DFT results

Task: estimate the r²SCAN result for CaPo (space group Fm-3m).
Answer: magnetic moment 0.00 μB/atom